crystal	symmetry	functional	remark	result
tetragonal MoWV6	No. 123	r2SCAN	-	mean atomic volume 14 Å^3/atom
orthorhombic CuY2Ge6	No. 38	r2SCAN	-	volume-specific absorption cross-section σ_abs/V of a small sphere in H₂O (400–700 nm) 13 μm²/μm³; volume-specific absorption cross-section σ_abs/V of a small sphere in H₂O (700–1350 nm) 3.5 μm²/μm³
orthorhombic PtPd2Ni4	No. 65	r2SCAN	-	mean net atomic charge of Ni from Bader analysis 0.18 e; mean net atomic charge of Pd from Bader analysis -0.16 e; mean net atomic charge of Pt from Bader analysis -0.42 e
tetragonal CuNi4Y2Ge3	No. 115	r2SCAN	-	L* (CIELAB colour) 79; CIELAB a* -2; color parameter b* 15; C* (CIELAB color) 15
orthorhombic SrSF	No. 64	r2SCAN	-	pressure coefficient of the band gap dE_g/dP -3.7 meV/GPa; computed ∂Eg/∂(ln V) 0.23 eV; computed direct-gap volume deformation potential aV -0.64 eV; K 60.7 GPa
tetragonal Y4GeSe3	No. 139	r2SCAN	-	Y 4d partial density of states at the Fermi level per eV per Y atom 0.55; Ge 4s partial density of states at the Fermi level per eV per Ge atom 0.003; Ge 4p partial density of states at the Fermi level per eV per Ge atom 0.13; Se 4p partial density of states at the Fermi level per eV per Se atom 0.060
Rb2Pm2US6	C2/m	r²SCAN+rVV10 shifted to the HSE06 gap	4f levels left out	direct absorption edge (α = 1 μm⁻¹) 2.88 eV; computed blueshift of the absorption onset from the bandgap 0.10 eV; direct absorption edge (α = 10 μm⁻¹) 4.46 eV; direct-transition absorption coefficient α(589 nm) 0.00 per μm; limiting efficiency of a 0.5-micrometre-thick solar cell based on the direct absorption spectrum 3.7 %
orthorhombic UBa3Te7	No. 44	r²SCAN+rVV10	-	magnetization M 0.2 Bohr magnetons per atom